Calculated properties

r2SCAN+D3(BJ) gives a two-dimensional crystal of rhombohedral HfSn2S3Se3 (R3, no. 146) (2 monolayers) (remark: doubtful) an IP of 6.25 eV.
GGA-PBEsol predicts that the (010) face of monoclinic AuTe2Cl (Cm, no. 8) (8.0 Å thick layer) has an IP of 5.46 eV.